With r2SCAN, we obtain for orthorhombic Mg₄MnNi₇ (space group C222₁) (dopant pair: middle) a shortest distance between the two Mn atoms of 4.173 Å.

Calculations on monoclinic W₄Ir₄MnCo₇ (space group Pm) (dopant pair: middle) with r2SCAN yield a shortest distance between the two Mn atoms of 4.256 Å.